DFT results

We ran r2SCAN with HSE06 band edges on a Zn_{Al} center in defect chalcopyrite ZnAl2Se4 (site 2b at 0 0 0.5, in the growth that favours it most) (remark: further charges may be stable) and found that its charge-state +1 formation energy (E_F at the VB maximum) is 1.29 eV, its charge-state 0 formation energy (E_F at the VB maximum) is 0.96 eV and its charge-state -1 formation energy (E_F at the VB maximum) is 1.79 eV.

We ran DFT-HSE06 on N on O's site next to N on O's site in β-Ga2O3 in C2/m and found that its metastable (+2/+1) level relative to the valence band maximum is 2.48 eV, its metastable (+2/+1) level's depth below the conduction band minimum is 1.71 eV, its metastable (+1/0) level relative to the valence band maximum is 1.27 eV, its metastable (+1/0) level's depth below the conduction band minimum is 2.91 eV, its metastable (−1/−2) level relative to the valence band maximum is 3.04 eV and its metastable (−1/−2) level's depth below the conduction band minimum is 1.14 eV.